r2SCAN meta-GGA run on Pd3Se (Cmcm) finished: number of electrons in occupied 4d states per Pd atom = 9.3, barycentre of the filled part of the Pd 4d band referenced to the Fermi energy = -2.42 eV, number of electrons in occupied 4p states per Se atom = 4.2, barycentre of the filled part of the Se 4p band referenced to the Fermi energy = -5.14 eV
r2SCAN meta-GGA run on Ta2Rh5Al (Pbam) finished: number of electrons in occupied 5d states per Ta atom = 3.7, barycentre of the filled part of the Ta 5d band referenced to the Fermi energy = -3.97 eV, number of electrons in occupied 4d states per Rh atom = 8.3, barycentre of the filled part of the Rh 4d band referenced to the Fermi energy = -3.43 eV, number of electrons in occupied 3p states per Al atom = 2.3, barycentre of the filled part of the Al 3p band referenced to the Fermi energy = -4.09 eV
r2SCAN+rVV10 run on monoclinic C14H14N4O7 (P2_1) finished: number of electrons in occupied 2p states per C atom = 2.6, occupied C 2p band center relative to the valence band maximum = -5.62 eV, number of electrons in occupied 1s states per H atom = 0.6, occupied H 1s band center relative to the valence band maximum = -5.90 eV, number of electrons in occupied 2p states per O atom = 4.4, occupied O 2p band center relative to the valence band maximum = -4.09 eV
r2SCAN meta-GGA run on monoclinic MgCs2GeO4 (Pc) finished: number of electrons in occupied 5p states per Cs atom = 5.9, occupied Cs 5p band center relative to the valence band maximum = -7.23 eV, number of electrons in occupied 4s states per Ge atom = 0.5, occupied Ge 4s band center relative to the valence band maximum = -6.22 eV, number of electrons in occupied 4p states per Ge atom = 1.0, occupied Ge 4p band center relative to the valence band maximum = -3.20 eV
r2SCAN meta-GGA run on orthorhombic AgAc4LiO8 (Cmmm) finished: number of electrons in occupied 4d states per Ag atom = 9.1, occupied Ag 4d band center relative to the valence band maximum = -4.79 eV, number of electrons in occupied 6d states per Ac atom = 1.1, occupied Ac 6d band center relative to the valence band maximum = -1.82 eV, number of electrons in occupied 5f states per Ac atom = 0.4, occupied Ac 5f band center relative to the valence band maximum = -1.27 eV
r2SCAN+rVV10 run on C40H26K2O8 (C2/c) finished: number of electrons in occupied 2p states per O atom = 4.7, occupied O 2p band center relative to the valence band maximum = -3.45 eV
r2SCAN meta-GGA run on tetragonal SnVLa (P4/nmm) finished: number of electrons in occupied 5d states per La atom = 2.1, barycentre of the filled part of the La 5d band referenced to the Fermi energy = -1.96 eV, number of electrons in occupied 4f states per La atom = 0.2, barycentre of the filled part of the La 4f band referenced to the Fermi energy = -1.30 eV, number of electrons in occupied 3d states per V atom = 3.8, barycentre of the filled part of the V 3d band referenced to the Fermi energy = -1.37 eV
r2SCAN+rVV10 run on monoclinic GaInNaI3 (P2_1/m) finished: number of electrons in occupied 5p states per I atom = 5.3, occupied I 5p band center relative to the valence band maximum = -2.62 eV